crystal	symmetry	theory	remark	maximum zone-center phonon frequency (no LO-TO splitting) [cm⁻¹]
NaRhGa	P4/nmm, tetragonal	r2SCAN	without LO-TO splitting	267